DFT-PBE gives rhombohedral Ti2NiFeO6 (space group R3) (-2% biaxial strain in the (0001) plane) a relative change in the (0001) interplanar spacing of 2.400 %.
DFT-PBEsol gives rhombohedral TiBaO3 (+3% biaxial strain in the (0001) plane) a relative change in the (0001) interplanar spacing of -0.768 %.